Calculations on Lu3Ru2Ge3 (Cmcm) with r2SCAN yield an unscreened plasma energy of the conduction electrons of 2.31 eV, a smallest principal value of unscreened ħω_p of 1.74 eV, a lowest plasmon energy of 17.40 eV, a solar-weighted absorptance of an optically thick sample of 50 %, a visible transmittance T_vis at a film thickness of 10 nm of 31 % and a width of the energy range where the principal components of Re ε differ in sign of 0.00 eV.
With r2SCAN, we obtain for tetragonal Sr3GeO5 (I4cm) a mh (∥ ab) of 1.4 m₀ and a hole effective mass along c of 35 m₀.
With r2SCAN+rVV10, we obtain for orthorhombic potassium indium telluride (K2InTe2) (Cmc21) a Te 5s-band center vs. EF (occupied states) of -11.23 eV, a Te 5p electron count per atom (filled states) of 4.8 and a Te 5p-band center vs. EF (occupied states) of -2.61 eV.
Calculations on ScHfFeCo (P4mm) with r2SCAN yield an average imaginary part of the interband relative permittivity (800–2500 nm) of 24.
Calculations on cubic AgRa2IO6 (Fm-3m) with HSE06 yield a theoretical minimum direct band gap of 1.82 eV, a theoretical band gap including spin-orbit coupling of 1.80 eV and a theoretical lowest direct energy gap with spin–orbit effects of 1.80 eV.
Calculations on rhombohedral intermetallic La2Ni15Rh2 (R-3m) with r2SCAN yield a La 5d partial density of states at the Fermi level per eV per La atom of 0.26, a La 4f partial density of states at the Fermi level per eV per La atom of 0.047, a Ni 3d partial density of states at the Fermi level per eV per Ni atom of 0.89 and a Rh 4d partial density of states at the Fermi level per eV per Rh atom of 1.23.
Calculations on orthorhombic K2Ge3As3 (Pnnm) with r2SCAN+rVV10 shifted to the HSE06 gap yield a n∞ of 2.96, an electronic part of the relative permittivity (εel) of 8.75, a n at 589 nm of 3.64, an optical birefringence (λ → ∞) of 0.343, a Δn at 589 nm of 0.586 and a lowest photon energy with direct absorption coefficient α_dir ≥ 1 μm⁻¹ of 1.89 eV.
Calculations on tetragonal calcium gold zinc silicide (Ca2Au3ZnSi4) (P-4m2) with r2SCAN yield a λ_dip (reflectance) of 690 nm and a reflectance at the dip minimum of 41 %.